AuSbTe2 (R3m), -1.5% biaxial strain in the (0001) plane; WC; theoretical bandgap energy 0.00 eV
Nb3Mo3Co7 (R3m, rhombohedral); MACE-MPA-0 (machine-learned potential); B0 212 GPa
GaAlO3 (R-3, rhombohedral); SevenNet-0 (machine-learned potential); cell volume per atom 9.4 A^3/atom
MoCo9 (P-6m2, hexagonal), +1.6% (0001) biaxial strain, out-of-plane dimension fixed; PBEsol; theoretical bandgap energy 0.00 eV
Ti3HfCN3 (Amm2, orthorhombic); GFN1-xTB (tight binding); cell volume per atom 9.7 A^3/atom
Mg2ZrGeO6 (Pmm2); PBE+D3(BJ); heat of formation -2.37 eV/atom
FeNbS4 (P-6m2); LDA (remark: doubtful: it includes the strain energy of another functional's geometry); heat of formation -0.86 eV/atom
ZrPtS2Se2, sheet; r2SCAN (remark: doubtful); electron affinity χ 4.89 eV
Ti2TaNbCo8 (R3m); MACE-MPA-0 (machine-learned potential) (remark: without LO-TO splitting); highest Γ-point phonon frequency 356 cm-1
ordered Rb0.4K0.6Cl (C2/m, monoclinic), (010)-plane biaxial strain: -1.2%; PBEsol; strain energy 1.574 meV atom⁻¹; average in-plane stress (tensile positive) -0.515 GPa
ordered Hf0.5Zr0.25Ti0.25N (Cm, monoclinic); PBEsol; heat of formation -1.95 eV/atom
ordered Mo0.5W0.5PCl (P-6m2, hexagonal); PBE+D3(BJ); mass per unit volume 6.711 g/cc; mean NN distance 2.494 Å; a 3.031 Å; unit-cell edge length c 12.84 Å; Cl-site bond length averaged over the 3 nearest neighbours 2.504 Å
CuGaSiO4 (I212121, orthorhombic), pressurized to 3 GPa; r2SCAN; a 6.638 Å; lattice parameter b 6.768 Å; unit-cell edge length c 6.889 Å; mass per unit volume 4.836 g/cc; mean NN distance 1.711 Å; Ga-site bond length averaged over the 4 nearest neighbours 1.853 Å
ordered InAs0.5Sb0.5 (P3m1, trigonal); PET-OMAD-S (machine-learned potential); cell volume per atom 31.4 A^3/atom
P5I2 (R-3m, rhombohedral); SCAN (remark: doubtful: it includes the strain energy of another functional's geometry); heat of formation 0.34 eV/atom
B2 AlCo; PBE; density of states N(E) averaged over approximately EF ± 0.2 eV 0.448 states/eV per atom; mean magnitude of the group velocity on the Fermi surface 3.079 10⁵ m/s